DFT results

monoclinic HfO2 (P21/c), La on Hf's site next to Sc on Hf's site, charge -1, spin 1/2, about C1 symmetry, nucleus: O with 3 Hf at 2.04 to 2.13 Å, 4.88 Å from the atom with the most spin by DD-PBE0 on HSE06 geometries (remark: this charge is never the stable one) → isotropic part of the ¹⁷O hyperfine tensor -3.11 MHz, axial component of the ¹⁷O hyperfine tensor, (A∥ − A_iso)/2 -2.92 MHz, ¹⁷O quadrupolar coupling constant CQ 0.70 MHz, integrated spin magnetization in the atom's Voronoi volume 0.016 electrons